Calculated properties

Calculations on TiSi3O8 (P-4m2) (-1% uniaxial strain along [001]) with GGA-PBEsol yield a V/N of 18.8 A^3/atom.
With SevenNet-0 (machine-learned potential), we obtain for rhombohedral Sn₃Ge₄Se₄Te₃ (R3m, No. 160) (+1.6% biaxial strain in the (0001) plane) a V/N of 28.4 A^3/atom.
Calculations on monoclinic SrCr₂F₈ (C2/m, No. 12) with PBE+U yield a V/N of 11.8 A^3/atom.
With GGA-PBEsol, we obtain for Ta7Co6 (R-3m) a V/N of 13.9 A^3/atom.